When Pd$_{3}$AuCu$_{2}$Sn$_{8}$ [Pm] is calculated with r2SCAN+D3(BJ)-ATM (remark: doubtful: it includes the strain energy of another functional's geometry), the mixing enthalpy with respect to R$\bar{3}$m Pd$_{2}$CuSn$_{4}$ and R$\bar{3}$m Au$_{2}$CuSn$_{4}$ is -1.593 meV/atom.